## Al1 As6 Ga5 (P3m1, trigonal), V_As× defect (site 3 of 6), 48-atom cell, from the pure elements
PET-OMat-S+D3(BJ) (machine-learned potential) results
formation energy: 2.94 eV